{"compound": "iron dititanate", "space_group": "Cmcm", "system": "temperature: 300", "method": "Boltzmann equation in the hybrid HSE06", "average phonon broadening relative to mode frequency at room temperature from the BTE with the HSE06 hybrid functional [%]": 3.49, "relative coherence contribution to the lattice thermal conductivity at room temperature (BTE, HSE06) [%]": 9.70}
{"compound": "Cu2Al2TeS3", "space_group": "C2", "system": "bands: hse06, direction: fastest, kelvin: 300, field: 100, length: 50, height: 0.1", "method": "ensemble Monte Carlo (on r²SCAN's valleys corrected by HSE06, with an input set by hand)", "remark": "with an input chosen by hand", "electron vd,max [10⁷ cm/s]": 1.15, "field strength at which the electron drift velocity rises to 90% of its maximum [kV/cm]": 40, "relative decrease in electron velocity between the peak-velocity field and twice that field [%]": 6, "electron drift velocity vd at E = 100 kV/cm [10⁷ cm/s]": 1.14, "average energy per electron in an electric field of 100 kV/cm [eV]": 0.184, "mean electron velocity over the first 50 nm of travel (E = 100 kV/cm) [10⁷ cm/s]": 1.34}
{"compound": "(11-23) Zn4TeSe2S surface", "space_group": "R3m", "method": "r2SCAN meta-GGA", "E_surf [J/m²]": 0.5}
{"compound": "Ra5Ta4O15", "space_group": "P-3m1", "method": "HSE06 hybrid DFT", "computed minimum direct band gap [eV]": 4.72, "bandgap calculated with spin–orbit coupling (SOC) [eV]": 4.51, "density [g cm⁻³]": 9.64, "E_compound − E_competing phases [meV per atom]": -16}
{"compound": "calcium peroxide", "space_group": "Pa-3", "method": "r2SCAN meta-GGA", "magnetic moment per atom [Bohr magnetons per atom]": 0.0}
{"compound": "BaCo2Si2O7", "space_group": "C2/c", "method": "r²SCAN+U", "rigidity modulus [GPa]": 37, "Young's modulus (Y) [GPa]": 94}
{"compound": "ZrNb5C4", "space_group": "C2/m", "method": "r2SCAN meta-GGA", "volume [Å³ per atom]": 14}
{"compound": "Er3TlN", "space_group": "Pm-3m", "system": "(110) surface", "method": "r2SCAN meta-GGA", "E_surf [J/m²]": 1.5}